wurtzite aluminium nitride in P63mc, Re_Al center, charge -1, spin 5/2, about C3v symmetry, nucleus: Al with 4 N at 1.88 to 1.90 Å, 5.3 Å from the atom with the most spin, mean of 6 alike | DD-PBE0 on HSE06 geometries (remark: the isotropic part lacks core polarization) | isotropic hyperfine parameter a for ²⁷Al: 1.43 MHz | axial part b of the aluminum-27 hyperfine interaction (A∥ = A_iso + 2b): 0.19 MHz
alpha-Al2O3 in R-3c, C on Al's site next to C on Al's site, charge +3, spin 1/2, about C1 symmetry, nucleus: Al with 6 O at 1.81 to 2.19 Å, 1.9 Å from the atom with the most spin | HSE06 (remark: the isotropic part lacks core polarization) | isotropic hyperfine parameter a for ²⁷Al: -17.9 MHz | axial part b of the aluminum-27 hyperfine interaction (A∥ = A_iso + 2b): 1.12 MHz